| crystal | case | method | remark | log10 of the rate constant of crossing the barrier in s⁻¹ (from the adsorbed state, 100 °C) | log10 of the rate constant of crossing the barrier in s⁻¹ (from the adsorbed state, 200 °C) |
|---|---|---|---|---|---|
| SiO₂(101) (α-cristobalite, 4.9 single silanols/nm²) | reaction O-SiH2(NEt2)* + NH2 → O-SiH2(NEtCHMe)* + NH3 (hydrogen abstraction by a radical; following O-H* + SiH2(NEt2)2 → O-SiH2(NEt2)* + HNEt2; the grafted Si is bonded to one O of the surface), calculated in a cell of 1.63 square nanometers | transition-state theory on HSE06-D3(BJ)//r2SCAN+rVV10 with a ωB97M-V cluster correction | not checked against measurements; depends by tenths of an eV on whether the radical is hydrogen-bonded; depends on whether the radical takes a hydrogen bond | 6.3 | 7.8 |